| formula | space group | case | method | *NH3 adsorption energy ΔE from RPBE [eV] |
|---|---|---|---|---|
| YPd6O8(111) surface | #225 | slab: large | RPBE | -0.75 |